Crystal & Symmetry & Case & Functional & Result \\
\hline
Co1.5Rh0.5Si & Pnma & random alloy & r2SCAN meta-GGA & ⟨dNN(Co–Co)⟩ 2.62 Å; avg. NN spacing (Co–Rh) 2.67 Å; avg. NN spacing (Co–Si) 2.44 Å; ⟨dNN(Rh–Rh)⟩ 2.72 Å; avg. NN spacing (Rh–Si) 2.49 Å \\
As₂Sb & C2/m, no. 12 & - & r2SCAN+rVV10 & DOS at the Fermi level (SOC included) 0.07 per eV per atom \\
Hg₃Ho & P6₃/mmc, no. 194 & (10-10) facet, terminated by 2 Hg over HoHg & r2SCAN meta-GGA & work function 4.10 eV \\
wurtzite AlN & P63mc & C on N's site next to Si on Al's site & PBE0 & Eb ((C(N)–Si(Al))•• formed from C(N)• + Si(Al)•, energy released on pairing) -0.16 eV; Eb ((C(N)–Si(Al))• formed from C(N)× + Si(Al)•, energy released on pairing) 0.49 eV; Eb ((C(N)–Si(Al))× formed from C(N)′ + Si(Al)•, energy released on pairing) 1.24 eV \\
FeB-type YCu & Pnma & (102) surface, ending in 2 Cu over Y & r2SCAN meta-GGA & direction-averaged surface stress (tensile positive) 1.0 N/m \\
B₂CaMnO₆ & R-3, no. 148 & (01-12) facet, terminated by a half layer of O over B, O, a half layer of O and CaMn, from the bulk band edges & r2SCAN+U & ionization potential (IP) 7.80 eV \\
collinsite (Ca₂Mg(PO₄)₂·2H₂O) & - & Oᵢ defect & r2SCAN with HSE06 band edges & ZPL of the conduction-band-to-defect transition (initial charge state 0) 3.76 eV; relaxation energy for electron capture in charge state 0 4.39 eV \\
As₄Ca₃In₂ & Pnnm, no. 58 & (1 0 0) facet, terminated by a half layer of Ca over In & r2SCAN+rVV10 & direction-averaged surface stress (tensile positive) 0.4 N/m \\
rhodium trifluoride & R-3c, no. 167 & (01-12) facet, terminated by a half layer of F over F and Rh & r2SCAN meta-GGA & vertical relaxation of surface fluorine (negative towards the centre of the slab) -0.10 Å \\
4H-SiC & P63mc & B on Si's site next to Cl on C's site & r2SCAN meta-GGA & lowest total energy found for defects 3.61 Å apart minus that of the nearest pair in the +2 charge state 1.91 eV \\
CsF₄Ti & P4/nmm, no. 129 & (1 0 0) facet, terminated by CsF over F and, on the other side, terminated by F over TiF & r2SCAN+U & mean E_surf 0.49 J/m^2; energy of occupied surface states above the valence band maximum 0.15 eV; average tensile surface stress (τ11 + τ22)/2 -0.3 N/m \\
BaIn₂O₄ & P2₁/c, no. 14 & (0 1 1) facet, terminated by O (out of BaIn₂O₂) over BaIn₂O (out of BaIn₂O₂) and 2 O, from the bulk band edges & r2SCAN meta-GGA & ionization potential (IP) 5.32 eV \\